DFT results

Experimentally, LaTe3 (Cmcm) has a density of 6.88 g/cm³ (orthorhombic (pseudotetragonal)). When orthorhombic LaTe3 (No. 63) is calculated with optB86b-vdW, the volumetric mass density is 6.76 g cm⁻³, the decomposition energy ΔEd (compound minus competing phases) is -11 meV per atom and the DOS at EF is 0.24 per eV per atom.
When Y6C3Te2 (R-3m) is calculated with DFT-r2SCAN, the volumetric mass density is 5.46 g cm⁻³, the decomposition energy ΔEd (compound minus competing phases) is 31 meV per atom, the cohesive energy (E_coh) is 5.62 eV per atom and the DOS at EF is 0.26 per eV per atom.
We ran DFT-r2SCAN on orthorhombic La3GaSe6 (No. 36) and found that its volumetric mass density is 5.37 g cm⁻³, its decomposition energy ΔEd (compound minus competing phases) is 2 meV per atom and its cohesive energy (E_coh) is 4.92 eV per atom.
When orthorhombic Hf5C4N (No. 71) is calculated with DFT-r2SCAN, the volumetric mass density is 12.87 g cm⁻³, the decomposition energy ΔEd (compound minus competing phases) is -2 meV per atom, the cohesive energy (E_coh) is 8.06 eV per atom and the DOS at EF is 0.14 per eV per atom.
When La2MgSb4 (P-4m2) (no spin) is calculated with vdW-DF-cx, the volumetric mass density is 6.26 g cm⁻³ and the DOS at EF is 0.302 per eV per atom.
When rhombohedral Li2SrMg2 (No. 166) is calculated with DFT-r2SCAN, the volumetric mass density is 1.85 g cm⁻³, the decomposition energy ΔEd (compound minus competing phases) is 48 meV per atom, the cohesive energy (E_coh) is 1.69 eV per atom and the DOS at EF is 0.53 per eV per atom.
We ran DFT-r2SCAN on cubic V4W3Al (No. 229) and found that its volumetric mass density is 11.32 g cm⁻³, its decomposition energy ΔEd (compound minus competing phases) is 27 meV per atom, its cohesive energy (E_coh) is 5.93 eV per atom and its DOS at EF is 0.35 per eV per atom.
We ran DFT-r2SCAN on orthorhombic ScPdSi (No. 62) and found that its volumetric mass density is 6.00 g cm⁻³, its decomposition energy ΔEd (compound minus competing phases) is -24 meV per atom, its cohesive energy (E_coh) is 5.27 eV per atom and its DOS at EF is 0.46 per eV per atom.